DFT results

[GGA-PBE] ZnHgCu2 [Pmmm, no. 47], (110) surface, film 8.6 angstroms in thickness: E_vac − E_F = 4.5 eV
[r²SCAN] WTaC2 [Pmm2, no. 25], neutral W on the Ta site (W_Ta), supercell of 32 atoms: mean outward relaxation of the nearest neighbours around the defect = -0.031 Å, maximum atomic displacement in the host lattice = 0.032 Å
[CHGNet 0.3.0 (machine-learned potential)] Fe3CoB2 [Fmm2], (110) surface, 3.6 Å film: surface energy γ = 1.6 J m-2
[revPBE+D3(BJ)] rock-salt strontium monosulfide, (110) surface, film 16.9 angstroms in thickness: VBM depth below vacuum = 4.0 eV
[GGA-PBEsol] Li2ClBr [P4/mmm, no. 123]: calculated maximum gap around the Fermi energy = 5.306 eV, calculated occupied-unoccupied gap = 5.306 eV
[PBE+D3(BJ)] TaV2AsS6 [Cm, no. 8], atomically thin sheet, 2L: cleaving energy = 0.6 J m-2
[MACE-MPA-0+D3(BJ) (machine-learned potential)] Hf2SiGeO8 [P-1, no. 2]: volume = 10 Å^3/atom
[GGA-PBE] ZnMg4O5 [C2/m, no. 12], (110) surface, film 5.6 angstroms in thickness: VBM depth below vacuum = 4.7 eV
[HSE06@PBE] Ba2PCl [R-3m, no. 166]: calculated energy gap = 1.7 eV
[LDA] TlGaSSe [P3m1], sheet, 2 layers (remark: doubtful): CBM depth below vacuum = 4.7 eV
[GGA-PBE] Al2TaScSi2 [C2, no. 5]: electronic density of states near the Fermi level (within about 0.4 eV) = 0.666 states/eV per atom
[r²SCAN] HfTi2CN2 [I4/mmm, no. 139], (110) surface, film 6.6 angstroms in thickness: E_vac − E_F = 2.9 eV
[HSE06@PBE] strontium diiodide [Pnma, no. 62]: calculated smallest direct gap = 4.715 eV
[PW91] SnGeO4 [P21/c, no. 14], (010) surface, film 4.6 angstroms in thickness: VBM depth below vacuum = 8.2 eV
[MACE-MPA-0 (machine-learned potential)] VZrC2 [R-3m, no. 166], (10-10) surface, film 3.6 angstroms in thickness: surface energy γ = 2.6 J m-2
[r²SCAN] GaAlIn2O6 [Cm, no. 8]: calculated energy gap = 2.8 eV